{"compound": "intermetallic Mn2CoZn", "space_group": "P4mm, no. 99", "system": "at p = 5 GPa", "method": "DFT-PBEsol", "remark": "doubtful; without LO-TO splitting", "ω_max(Γ) [cm-1]": 282}